w-InN, Bi_In, 1 in 18
functional: SG4
energy of substitution: 1.80 eV

Li2CaY3S6 in C2/m
functional: PBEsol
B_0: 62 GPa

Zn4RuO6 in R-3c
functional: PBEsol
spin polarization near the Fermi level: -80.32 %
maximum site-projected spin moment: 1.441 μ_B

MgHf2Zr in P4mm
functional: r2SCAN
remark: doubtful: the cell may not be fully relaxed
lattice parameter a: 3.108 Å
unit-cell edge length c: 9.391 Å